Simulation summary

[r²SCAN] triclinic ordered AgZnAl0.5Ga0.5Se3 [P1]: transverse speed of sound in a polycrystal = 2.035 km/s, elastic Debye temperature = 235.5 K
[PBEsol] Fe5Mn3 [I4/mmm]: transverse speed of sound in a polycrystal = 3.498 km/s, elastic Debye temperature = 529.1 K
[r²SCAN] monoclinic CsPH [C2/m]: transverse speed of sound in a polycrystal = 1.355 km/s, elastic Debye temperature = 148.6 K
[HSE12] monoclinic CaMg2S3 [C2/m]: transverse speed of sound in a polycrystal = 4.243 km/s, elastic Debye temperature = 521.6 K
[PBEsol] monoclinic AgBSe2 [C2/c]: transverse speed of sound in a polycrystal = 1.921 km/s, elastic Debye temperature = 243.6 K
[PET-MAD-S 1.6 (machine-learned potential)] monoclinic CaLa3Pt2Si2 [Cm]: transverse speed of sound in a polycrystal = 1.691 km/s, elastic Debye temperature = 192.9 K
[r²SCAN] InAl2Sb3 [Imm2]: transverse speed of sound in a polycrystal = 2.471 km/s, elastic Debye temperature = 259.7 K
[PET-OMat-S (machine-learned potential)] Sc3SbTe2 [C2/c]: transverse speed of sound in a polycrystal = 2.261 km/s, elastic Debye temperature = 254.9 K
[PBEsol] monoclinic PbN3I [P2_1/m]: transverse speed of sound in a polycrystal = 1.500 km/s, elastic Debye temperature = 184.7 K
[PET-MAD-S 1.6 (machine-learned potential)] Cu2CdSnS2Se2 [C2]: transverse speed of sound in a polycrystal = 2.013 km/s, elastic Debye temperature = 237.3 K
[PBEsol] tetragonal Co4Ni3 [I4/mmm]: transverse speed of sound in a polycrystal = 3.480 km/s, elastic Debye temperature = 530.0 K
[PBEsol] tetragonal CdMnSi [P4/nmm], on the lattice of MgMnSi: transverse speed of sound in a polycrystal = 2.622 km/s, elastic Debye temperature = 353.7 K